With DFT (r2SCAN), we obtain for Ru_Ti in a-Ru$_{50}$Ti$_{50}$ (site-averaged) (remark: not checked against measurements; a learned potential made the glass; only 1 site gave a value; sites were chosen for an easy hop of the host's atom) a binding energy to a neighbouring Ti vacancy (positive if they attract) of 0.10 eV and a barrier to hop into a neighbouring Ti vacancy of 1.40 eV.
With PBEsol on r²SCAN geometries, we obtain for Rh_Ti in a-Ru$_{50}$Ti$_{50}$ (site-averaged) (remark: not checked against measurements; a learned potential made the glass; only 1 site gave a value; sites were chosen for an easy hop of the host's atom) a binding energy to a neighbouring Ti vacancy (positive if they attract) of 0.02 eV and a barrier to hop into a neighbouring Ti vacancy of 1.09 eV.
With PBEsol on r²SCAN geometries, we obtain for Ge on Ti's site in amorphous Ti42C17N41 (mean over sites) (remark: not checked against measurements; a learned potential made the glass; some hops differ from the host atom's; sites were chosen for an easy hop of the host's atom) a binding energy to a neighbouring Ti vacancy (positive if they attract) of 0.68 eV.
With PBEsol on r²SCAN geometries, we obtain for K substituted at the Ti position in non-crystalline Ti42C17N41 (mean across local environments, one per site) (remark: not checked against measurements; a learned potential made the glass; some hops differ from the host atom's; only 2 sites gave a value; sites were chosen for an easy hop of the host's atom) a binding energy to a neighbouring Ti vacancy (positive if they attract) of 1.24 eV.
Calculations on Cu_Ti in a-Ti$_{47}$N$_{33}$O$_{20}$ (site-averaged) with PBEsol on r²SCAN geometries (remark: not checked against measurements; a learned potential made the glass; only 2 sites gave a value; sites were chosen for an easy hop of the host's atom) yield a binding energy to a neighbouring Ti vacancy (positive if they attract) of 0.06 eV.
With DFT (r2SCAN), we obtain for Pd_Ti in a-TiN (site-averaged) (remark: not checked against measurements; a learned potential made the glass; sites were chosen for an easy hop of the host's atom) a binding energy to a neighbouring Ti vacancy (positive if they attract) of -0.39 eV.
Calculations on Mg_Ti in a-TiN (site-averaged) with DFT (r2SCAN) (remark: not checked against measurements; a learned potential made the glass; sites were chosen for an easy hop of the host's atom) yield a binding energy to a neighbouring Ti vacancy (positive if they attract) of 0.07 eV, a barrier to hop into a neighbouring Ti vacancy of 0.51 eV and an activation energy of the vacancy hop relative to Ti's own (barrier difference less binding) of -0.89 eV.
With DFT (r2SCAN), we obtain for Mo_Ti in a-TiN (site-averaged) (remark: not checked against measurements; a learned potential made the glass; sites were chosen for an easy hop of the host's atom) a binding energy to a neighbouring Ti vacancy (positive if they attract) of -0.06 eV.
Calculations on Ru_Ti in a-TiSi (site-averaged) with PBEsol on r²SCAN geometries (remark: not checked against measurements; a learned potential made the glass; some hops differ from the host atom's; sites were chosen for an easy hop of the host's atom) yield a binding energy to a neighbouring Ti vacancy (positive if they attract) of -0.12 eV and an activation energy of the vacancy hop relative to Ti's own (barrier difference less binding) of 0.16 eV.
With PBEsol on r²SCAN geometries, we obtain for Ag_Ti in a-Ti$_{47}$N$_{33}$O$_{20}$ (site-averaged) (remark: not checked against measurements; a learned potential made the glass; some hops don't start from their lowest state; some hops differ from the host atom's; sites were chosen for an easy hop of the host's atom) a binding energy to a neighbouring Ti vacancy (positive if they attract) of 0.13 eV.
Calculations on Ta_Ti in a-TiN (site-averaged) with RPBE on r²SCAN geometries (remark: not checked against measurements; a learned potential made the glass; sites were chosen for an easy hop of the host's atom) yield a binding energy to a neighbouring Ti vacancy (positive if they attract) of 0.05 eV, a barrier to hop into a neighbouring Ti vacancy of 1.87 eV and an activation energy of the vacancy hop relative to Ti's own (barrier difference less binding) of 0.53 eV.
With DFT (r2SCAN), we obtain for Al on Ti's site in amorphous Ti47N33O20 (mean over sites) (remark: not checked against measurements; a learned potential made the glass; some hops differ from the host atom's; sites were chosen for an easy hop of the host's atom) a binding energy to a neighbouring Ti vacancy (positive if they attract) of 0.36 eV and an activation energy of the vacancy hop relative to Ti's own (barrier difference less binding) of -0.89 eV.